Computed values

| crystal | symmetry | case | theory | remark | result |
|---|---|---|---|---|---|
| Ta4Nb5 | P-3m1 | (10-10) surface, 4.0 Å film | HSE | doubtful: it includes the strain energy of another functional's geometry | surface energy per unit area 2.66 J/m^2 |
| RbAgO2 | Cmcm | - | HISS | - | calculated lowest direct band-gap energy E_dir 4.024 eV |
| (100)-oriented CaRhSi surface | P4/nmm, #129 | thickness t = 8.2 Å | GGA-PBEsol | - | E_vac − EF 3.48 eV |
| Zr2CuAl5 | Pbam, #55 | - | r2SCAN+SOC | - | N(E) within ~0.4 eV of EF 0.250 states/eV per atom |
| (10-10)-oriented Fe6Ge2P surface | P-62m, #189 | thickness t = 21.8 Å | GGA-PBEsol | - | magnetic moment per atom 1.29 μ_B/atom |
| Cs4Au2AsBi | Amm2, #38 | - | r²SCAN | - | a 7.144 Å; b lattice parameter 11.55 Å; c-axis length 7.903 Å |
| Ca2MnO4 | Cmce, #64 | v_Mn×, relative to the pure elements, supercell of 28 atoms | DFT-LDA | not the ground state; doubtful: it includes the strain energy of another functional's geometry | formation energy 8.70 eV |
| (100)-oriented Sc2Pd2Ga surface | Immm, #71 | thickness t = 4.3 Å | AM05 | doubtful: it includes the strain energy of another functional's geometry | surface energy per unit area 1.59 J/m^2 |